{"compound": "trigonal K3Cl2I", "space_group": "P-3m1", "system": "(11-20) face, 6.9 Å film", "method": "N12-SX", "computed band gap [eV]": 4.27}
{"compound": "Mg2Y3Au2AgIn", "space_group": "Amm2", "method": "PET-OMat-S (machine-learned potential)", "remark": "doubtful: it relaxed to a cell whose proportions differ from the given one's by over 8%", "bulk modulus [GPa]": 66}
{"compound": "monoclinic NiIrCa2O6", "space_group": "C2/m", "system": "Pd_Ir center, 1 in 4", "method": "LDA+U", "remark": "doubtful: the moment doesn't fit the electron count, so bands are partly filled on this k-mesh", "net spin moment of the cell [μB]": 10.68, "largest spin moment on one atom [μB]": 1.678}
{"compound": "monoclinic SiSTe", "space_group": "P21/c", "system": "2D form, 2 layers", "method": "HSE06+D3", "cleavage energy [J/m²]": 0.15}
{"compound": "La6GaSb2", "space_group": "P-62m", "system": "(10-10) surface, 22.1 Å film", "method": "PBEsol", "density of states within about 0.2 eV of the Fermi level [states/eV per atom]": 1.301}
{"compound": "rhombohedral AlPtCoTi", "space_group": "R3m", "method": "PBEsol+DMFT", "largest lasting moment of a d shell in the paramagnet [μB]": 1.234, "largest instantaneous moment of a d shell [μB]": 1.655}
{"compound": "tetragonal PtCuCaGe2", "space_group": "I-4m2", "system": "(100) face, 6.3 Å film", "method": "r²SCAN", "work function [eV]": 3.97}
{"compound": "monoclinic PbIr4Ge3", "space_group": "Pm", "method": "PET-OMAD-S (machine-learned potential)", "formation energy [eV per atom]": -0.12}
{"compound": "triclinic NbSi7N8O4", "space_group": "P1", "system": "far pair", "method": "AM05", "net spin moment of the cell [μB]": 2, "largest spin moment on one atom [μB]": 0.736}
{"compound": "orthorhombic GaTa5B2", "space_group": "Fmmm", "method": "BEEF-vdW", "density of states within about 0.4 eV of the Fermi level [states/eV per atom]": 0.478}
{"compound": "hexagonal Al3PdCa2", "space_group": "P63/mmc", "system": "(10-10) face, 4.8 Å film", "method": "HSE06", "remark": "doubtful: it includes the strain energy of another functional's geometry", "surface energy [J/m²]": 0.89}
{"compound": "monoclinic lanthanum tantalate", "system": "W_Ta center, 1 in 4", "method": "r²SCAN", "net spin moment of the cell [μB]": 1, "largest spin moment on one atom [μB]": 0.675}